Simulation summary

Ni₃Si in #221, Br interstitial (Brᵢ), most stable site, Br takes a site of Si and pushes that atom out, Br next to 10 Ni, one Si atom moved from its own site to a site of Ni, host Ni displaced off the lattice sites, Br taken from HBr with release of H2 by PBEsol on rescaled r2SCAN geometries (remark: not checked against measurements; the small cell strains the interstitial, raising its energy) → solution energy (without zero-point energy) 7.89 eV, solution energy (with zero-point energy from r2SCAN) 7.90 eV
Ru in Fm-3m, under a constant hydrostatic tension of 2 GPa, in tension along [111], other stresses relaxed, stress and strain counted from the hydrostatic state by r²SCAN (remark: past the first instability in r2SCAN) → strain enthalpy (at 5% tensile strain) 56.3 meV/atom, strain enthalpy (at 7.5% tensile strain) 119.3 meV/atom, strain enthalpy (at 10% tensile strain) 198.7 meV/atom, strain enthalpy (at 12.5% tensile strain) 289.7 meV/atom, strain enthalpy (at 15% tensile strain) 387.8 meV/atom, strain enthalpy (at 17.5% tensile strain) 489.3 meV/atom
Si2N2O in Cmc21, Al on Si's site next to P on Si's site, in its lowest form at each charge by r²SCAN (remark: the pair may not be bound; not checked against measurements) → relaxation volume (charge -2, Fermi level at the valence band top) 18.1 Å³, relaxation volume (charge -2, Fermi level at the conduction band bottom) -3.1 Å³, slope of the formation energy with tensile biaxial strain in the (001) plane (charge -2, Fermi level at the valence band top) -303 meV/%, slope of the formation energy with tensile strain under uniaxial stress along [100] (charge -2, Fermi level at the valence band top) -89 meV/%
polar Pca2_1 HfO₂(111) slab between the (0001) faces of two ruthenium electrodes shorted together, 6 cation planes thick, hcp Ru strained to fit the film, abrupt single-domain model, polarization counted from cubic fluorite, with 1/2 O removed and 1/2 N added for each outermost cation at its top interface by TASK on r2SCAN+rVV10 geometries (remark: not checked against measurements; such voltages were far off in lab checks, mostly with the wrong sign) → built-in voltage (top electron barrier minus bottom, at zero displacement field) -0.24 V
initially bare W(110), after adsorbing 1.2 N per nm², 0.85 nm² cell by rev-vdW-DF2//r2SCAN+rVV10 (remark: r2SCAN+rVV10 missed its lab check on level shifts) → work function 5.08 eV, change in work function from the unmodified surface 0.08 eV
gas-phase ion-pair formation e⁻ + Co(allyl)(CO)2 → Co(CO)2⁺ + allyl⁻ + e⁻ by CCSD(T)//ωB97X-D3(BJ) (remark: not checked against measurements; some of this molecule's thresholds have a large triples correction) → thermochemical threshold energy at 0 K 9.76 eV
gas-phase ion-pair formation e⁻ + RhCp(CO)(thf) → RhCp(CO)⁻ + THF⁺ + e⁻, thf: tetrahydrofuran by B2GP-PLYP-D3(BJ)//ωB97X-D3(BJ) (remark: not checked against measurements) → thermochemical threshold energy at 0 K 8.79 eV
bare Ta(110) surface, reaction WCl4* → WCl3* + Cl* (further dissociation; following WCl5 → WCl4* + Cl*; the grafted W is bonded to four Ta of the surface), surface supercell of 1.23 nm² by RPBE//r2SCAN+rVV10 (remark: not checked against measurements; the starting surface has a lower form) → reaction energy (to the product, at the best site found) -0.63 eV
amorphous SnO2, one H2O molecule by transition-state theory on r2SCAN+rVV10 (remark: not checked against measurements; a learned potential made the glass; may hold only below about 10^3 Pa; for the intact gas, which may also react with the glass; may be too low, as a cell with no path isn't counted; uncertain by an order of magnitude or more; a real film may be far more permeable; in some cells the barrier is only a lower bound for its path) → log10 of the permeability in mol/(m s Pa) (dilute gas, 25 °C, median from one cell) -59.5
wurtzite AlN, Ga–vacancy defect pair (Ga_Al–V_Al), charge -1, spin 1, about C1 symmetry, nucleus: Al with 4 N at 1.86 to 1.89 Å, 3.8 Å from the atom with the most spin, mean of 2 alike by r2SCAN on HSE06 geometries → quadrupole coupling eQVzz/h of ²⁷Al 2.84 MHz, net spin on the atom (in its Voronoi cell) -0.002 electrons
baddeleyite-type HfO₂, Si–Ti defect pair (Si_Hf–Ti_Hf), charge +1, spin 1/2, about C1 symmetry, nucleus: O with 1 Si at 1.77 Å and 2 Hf at 2.35 to 2.50 Å, with the most spin by DD-PBE0 on HSE06 geometries (remark: a lower, rearranged state exists) → isotropic ¹⁷O hyperfine coupling a -58.1 MHz, axial ¹⁷O hyperfine coupling b (A∥ = a + 2b) -77.6 MHz, quadrupole coupling eQVzz/h of ¹⁷O 7.63 MHz, net spin on the atom (in its Voronoi cell) 0.478 electrons
amorphous mixed oxide of indium, gallium and zinc in the atomic proportions 3:1:2, O atom (bonded to 2 In and 1 Ga; 3.97 Å from the defect) at an O vacancy with one H 2.3 Å away (charge -1; as H on metal; the missing O was bonded to 3 In and 1 Ga; the metals nearest to the vacant site are Ga at 1.8 Å, In at 2.1 Å, In at 2.3 Å, In at 2.7 Å and Zn at 3.0 Å) by r²SCAN (remark: such values missed their lab check; a learned potential made the glass; the structure isn't a minimum in HSE06; it may ionize in a larger cell; metals trap two of the electrons, and in HSE06 such forms are almost never as stable as charge +1) → quadrupole coupling C_Q of ¹⁷O 4.84 MHz, field-gradient asymmetry η 0.12